* RaCaSb (I4/mmm): PBEsol atomic volume 38 Å³ per atom
* Heusler YPd2Sn: r2SCAN lowest principal value of ρ_e-ph at 300 K from the r2SCAN functional 100.78 μΩ·cm, resistivity ratio of the least conductive to the most conductive direction at the r2SCAN level 1, phonon contribution to the resistivity at 77 K (Ziman formula, r2SCAN meta-GGA) 24.66 μΩ·cm, temperature coefficient of the phonon-limited resistivity at 300 K in r2SCAN 0.336 % per K, τ_Drude (300 K, r2SCAN) 2.3 fs, intraband plasma energy at the r2SCAN level 4.56 eV
* W2ReTcB2 (Cm): r2SCAN calculated electronic band gap 0.0 eV
* Cs2PdCl4F (I4/mmm): PBEsol E_f -1.5 eV atom⁻¹